rev-vdW-DF2 predicts that SiHCl₂_ad on the Si termination of tetragonal MoSi₂(112) already bearing Cl adatoms at an areal density of 8.1 nm⁻² (surface cell area 1.24 nm²) (remark: this method missed its lab check on clean surfaces; the surface itself rearranges; the layer rearranges into a lower form than its reference; an adsorbed state may be short-lived; the layer has a lower arrangement that the search missed; may include a further rebuilding of the surface) has a shift in adsorption energy vs. the clean surface (positive if weaker) of 1.69 eV.
harmonic transition-state theory on rev-vdW-DF2 predicts that HCHO* → CH₂* + O* on Ru(0001) at a MeCp precoverage of 1.9 nm⁻² (surface cell area 1.59 nm²) (remark: this method missed its lab check on clean surfaces' barriers) has a 200 °C forward rate constant, log10(k/s⁻¹) of 3.9, a 300 °C forward rate constant, log10(k/s⁻¹) of 5.5, a 400 °C forward rate constant, log10(k/s⁻¹) of 6.7 and a log10 of the reverse rate constant in s⁻¹ at 300 °C, per site at unit coverages of -3.0.